At the r2SCAN level, ZnCaSrN2 (I4mm, no. 107) (remark: doubtful) shows a hole effective mass (harmonic mean over directions) of 0.795 m_0. At the AM05 level, NiYLiSi (F-43m, no. 216) shows a hole effective mass (harmonic mean over directions) of 0.396 m_0, a c11 of 190.5 GPa and a c12 of 68.19 GPa. According to rVV10, MnMg2I6 (C2/m, no. 12) (remark: doubtful) has a hole effective mass (harmonic mean over directions) of 1.528 m_0. According to PBEsol, BeLiAs (P63mc, no. 186) has a hole effective mass (harmonic mean over directions) of 0.228 m_0, an arithmetic mean of the Voigt and Reuss shear moduli of 63.63 GPa, a Hill Young's modulus EH of 148.4 GPa, a c11 of 166.0 GPa and a c12 of 44.67 GPa. At the PBEsol level, LiHTe (P21/m) shows a hole effective mass (harmonic mean over directions) of 0.419 m_0. According to r2SCAN, GaLiBe2Se4 (I-42m, no. 121) has a hole effective mass (harmonic mean over directions) of 0.445 m_0. At the LMBJ level, Mg3BN3 (P4/mmm) (remark: doubtful) shows a hole effective mass (harmonic mean over directions) of 1.021 m_0. According to r2SCAN, AlMg2NaTe4 (I-42m, no. 121) has a hole effective mass (harmonic mean over directions) of 0.514 m_0. According to rVV10, Tl2H2TeSe (P-1) (remark: doubtful: it relaxed to a cell whose proportions differ from the given one's by over 8%) has a hole effective mass (harmonic mean over directions) of 1.923 m_0, an arithmetic mean of the Voigt and Reuss shear moduli of 5.93 GPa, a Hill Young's modulus EH of 14.92 GPa, a highest Γ-point phonon frequency of the simulation cell of 4232 cm^-1, a ΔH_mix relative to TlHSe (P-1) and TlHTe (P-1) of 4.103 meV atom⁻¹ and a Poisson's ratio νH in the Hill approximation of 0.258. According to r2SCAN+D3(BJ), HfTiSi2C4 (P3m1) has a hole effective mass (harmonic mean over directions) of 1.557 m_0. At the r2SCAN level, TiTl2Br6 (C2/m, no. 12) shows a hole effective mass (harmonic mean over directions) of 1.395 m_0. According to r2SCAN, Ca4NBiTe (Cmcm) has a hole effective mass (harmonic mean over directions) of 0.272 m_0. According to LDA, Mg5PbSe6 (C2/m, no. 12) has a hole effective mass (harmonic mean over directions) of 0.574 m_0. According to LDA, Ca4PBr5 (C2/m, no. 12) (remark: doubtful) has a hole effective mass (harmonic mean over directions) of 0.718 m_0. According to LDA, MoZnSrBaO6 (F-43m, no. 216) (remark: doubtful) has a hole effective mass (harmonic mean over directions) of 0.722 m_0. According to r2SCAN, Na4GaICl4 (C2/m) (remark: doubtful: two programs disagree under PBEsol) has a hole effective mass (harmonic mean over directions) of 1.058 m_0. At the PBEsol+D3(BJ) level, ZnHgBe2Se4 (P3m1, no. 156) shows a hole effective mass (harmonic mean over directions) of 0.242 m_0. At the PBEsol level, Al7P4SbAs2 (P1, no. 1) shows a hole effective mass (harmonic mean over directions) of 0.309 m_0, an arithmetic mean of the Voigt and Reuss shear moduli of 40.93 GPa, a Hill Young's modulus EH of 104.2 GPa, a highest Γ-point phonon frequency of the simulation cell of 423.5 cm^-1, a ΔH_mix relative to Al7P4Sb3 (R3) and Al7P4As3 (R3) of 4.600 meV atom⁻¹ and a Poisson's ratio νH in the Hill approximation of 0.274. At the mTASK level, OsTeSe (Pmn21, no. 31) shows a hole effective mass (harmonic mean over directions) of 0.723 m_0. At the r2SCAN level, In5P2As3 (I-4m2) shows a hole effective mass (harmonic mean over directions) of 0.084 m_0. At the HLE17 level, ZrLaSbO6 (P312, no. 149) (remark: doubtful) shows a hole effective mass (harmonic mean over directions) of 3.941 m_0. According to HSE06, RhSrLiF6 (P312, no. 149) (remark: doubtful) has a hole effective mass (harmonic mean over directions) of 6.697 m_0. At the r2SCAN level, cubic perovskite CsMgCl3 (Pm-3m) (remark: doubtful) shows a hole effective mass (harmonic mean over directions) of 1.329 m_0. At the r2SCAN level, Cd5S2Te3 (Imm2) shows a hole effective mass (harmonic mean over directions) of 0.438 m_0.